Simulation summary

| Formula | Space group | Case | Functional | Calculated E_gap [eV] |
|---|---|---|---|---|
| Mg2Zn | I4/mmm | (101) surface, 6.2 Å film | GGA-PBE | 0.00 |